Q: What does GGA-PBEsol give for monoclinic Na2LiNb3O6 (No. 8)?
A: The static permittivity is 13.7.

Task: estimate the LDA result for SiN2 (Pa-3) (+2% uniaxial strain along [111]).
Answer: static permittivity 11.1

Q: What does GGA-PBEsol give for cubic BaRa3F8 (No. 221)?
A: The static permittivity is 8.5.

Task: estimate the GGA-PBEsol result for anatase TiO2 (I41/amd).
Answer: static permittivity 50.6
When it is measured, the static permittivity is 31 (anatase, 298 K, at 1 MHz).